DFT results

When NbCo2Si (Fm-3m) is calculated with rSCAN, the formation energy is -0.4 eV per atom.
When trigonal TiMn₂S₆ (P-3m1, #164) is calculated with HSE06 hybrid DFT (remark: doubtful: it includes the strain energy of another functional's geometry), the formation energy is -0.8 eV per atom.
We ran r2SCAN meta-GGA on Ti4MoGeSi2 (Cmmm) and found that its formation energy is -0.5 eV per atom.
When trigonal Hg₄Zn₂Se₅Te (P3m1, #156) is calculated with r2SCAN meta-GGA, the formation energy is -0.4 eV per atom.
We ran DFT-LDA on trigonal MgHgCdSe₃ (P3m1, #156) (remark: doubtful: it includes the strain energy of another functional's geometry) and found that its formation energy is -0.6 eV per atom.
When hexagonal Mn₂Zr₃SiSn₃ (P6₃/mcm, #193) is calculated with DFT (PBE), the formation energy is -0.4 eV per atom.
We ran vdW-DF-cx on tetragonal Sr₃In₂O₆ (I4/mmm, #139) (remark: doubtful: it includes the strain energy of another functional's geometry) and found that its formation energy is -2.4 eV per atom.
When tetragonal AgCu₂SbS₄ (I-42m, #121) is calculated with DFT-LDA (remark: doubtful: it includes the strain energy of another functional's geometry), the formation energy is -0.3 eV per atom.
We ran r²SCAN+rVV10 on hexagonal Zr₂Ir₂InAl (P-6m2, #187) (remark: doubtful: it includes the strain energy of another functional's geometry) and found that its formation energy is -0.7 eV per atom.
When tetragonal BaSr₄Y₄ (I4/mmm, #139) is calculated with WC (remark: doubtful: it includes the strain energy of another functional's geometry), the formation energy is 0.2 eV per atom.
We ran TM on monoclinic Ag₂CdSiSe₂Te₂ (Pc, #7) (remark: doubtful: it includes the strain energy of another functional's geometry) and found that its formation energy is -0.1 eV per atom.
We ran PET-OMat-S (machine-learned potential) on Sc3Ni2Hg (P4/mmm) and found that its formation energy is -0.5 eV per atom.